Computed values

A15 V3Sb by HSEsol -> density of states within about 0.4 eV of the Fermi level 0.351 states/eV per atom
hexagonal NbWMo2Te8 (#187), substitutional iodine on the tellurium site (site 4 of 4), substituted fraction x = 1/32 by hybrid DFT (HSE06) (remark: doubtful: the cells may differ in a second way, such as a distortion that only some of them made, so their differences needn't come from the stated change) -> density of states within about 0.4 eV of the Fermi level 0.235 states/eV per atom
TiNbMo5 (Fmm2), Cr substituting for Mo (site 4 of 5), 5% Cr by r2SCAN+rVV10 -> density of states within about 0.4 eV of the Fermi level 0.784 states/eV per atom
LaCuO3 (R-3c), Gd substituting for La, 1 in 8 by hybrid DFT (HSE06) -> density of states within about 0.4 eV of the Fermi level 0.097 states/eV per atom, spin polarisation near the Fermi level 24.97 %, net spin moment of the cell 10.32 μB, largest spin moment on one atom 6.951 μB
YNiCuSi2 (I-4m2), neutral Si vacancy, 25-atom cell by DFT (LDA) -> density of states within about 0.4 eV of the Fermi level 0.486 states/eV per atom
Zr2VAl3 (R-3m), neutral Zr vacancy, 24-atom cell by DFT-PBEsol -> density of states within about 0.4 eV of the Fermi level 0.814 states/eV per atom, spin polarisation near the Fermi level -0.16 %, largest spin moment on one atom 0.190 μB
tetragonal Mg4Au5Cu (#123) by LAK -> density of states within about 0.4 eV of the Fermi level 0.258 states/eV per atom
tetragonal MnPtCu2 (#123) by BEEF-vdW -> density of states within about 0.4 eV of the Fermi level 0.419 states/eV per atom, spin polarisation near the Fermi level -39.47 %, largest spin moment on one atom 3.844 μB
FeMn2CoNi8 (P-31m) by DFT-PBEsol -> density of states within about 0.4 eV of the Fermi level 1.308 states/eV per atom, spin polarisation near the Fermi level -19.59 %, shear modulus (Hill average) 96.07 GPa, Young's modulus (Hill average) 246.0 GPa, elastic constant C11 313.8 GPa, elastic constant C12 132.3 GPa
rhombohedral WAu19Sn4 (#146) by r2SCAN+D3(BJ)-ATM+SOC -> density of states within about 0.4 eV of the Fermi level 0.359 states/eV per atom
trigonal Ti5NbC2N4 (#156) by r2SCAN+D3(BJ)-ATM -> density of states within about 0.4 eV of the Fermi level 0.329 states/eV per atom
tetragonal MgScCo4B4 (#123) by optB88-vdW -> density of states within about 0.4 eV of the Fermi level 0.416 states/eV per atom
tetragonal In6AsSb5 (#99) by DFT (r2SCAN) (remark: doubtful) -> density of states within about 0.4 eV of the Fermi level 0.276 states/eV per atom
monoclinic TaSn3S4Se4 (#6), substitutional tellurium on the selenium site (site 1 of 3), substituted fraction x = 1/8 by rVV10 -> density of states within about 0.4 eV of the Fermi level 0.278 states/eV per atom
hexagonal Ti4ZnInO2 (#187), neutral vacancy on the titanium sublattice (site 2 of 2), calculated in a cell of 32 atoms by DFT-PBEsol -> density of states within about 0.4 eV of the Fermi level 0.622 states/eV per atom
tetragonal Sr4Nb3O10 (#139) by r2SCAN+SOC -> density of states within about 0.4 eV of the Fermi level 0.252 states/eV per atom